[r2SCAN+DMFT at 600 K] Y2Ru2O7 (Fd-3m), double counting: following, kelvin: 600: magnetic-ion contribution to the states at the poorer edge of the DMFT gap (0 if there is no gap or a wide band sets it) = 0.00 %
[r2SCAN+DMFT at 600 K with a fixed double counting] Fe7Ir (Im-3m), double counting: fixed, kelvin: 600: magnetic-ion contribution to the states at the poorer edge of the DMFT gap (0 if there is no gap or a wide band sets it) = 0.00 %